With r2SCAN+rVV10, we obtain for initially clean Rh(111) after adsorption of 1.3 H atoms per nm² (0.75 nm² cell) (remark: from a provisional projection; its electronic state is in doubt; r2SCAN+rVV10's magnetism here may be an artefact) an initial mean ICOHP of intact Rh–Rh backbonds, surface Rh later bonded to 1 added H of -1.27 eV and an ICOHP_avg,after of retained Rh–Rh back bonds for surface Rh coordinated by 1 added H of -1.19 eV.